bavsiite (BaVSi2O7): theory against experiment

Curie-Weiss temperature. In the lab it is -9.2 K (tetragonal, high-temperature fit with temperature-independent term, measured at 0.1 T, magnetic susceptibility). Calculations give -5.9 K with r2SCAN+U.